clean Pd(111), Cl atom (in Cl4W; bonded to W, and to Pd of the surface; one of 3 alike) of the adsorbed product of the step WCl5 → WCl4* + Cl*, surface coverage 0.95 nm⁻² | PBEsol ΔSCF on r²SCAN+rVV10 geometries (remark: its lab check passed, but had no case like this; the product may have lower forms) | E$_B$(Cl 2p3/2) (E$_F$ = 0, calibrated to one experimental line) 198.26 eV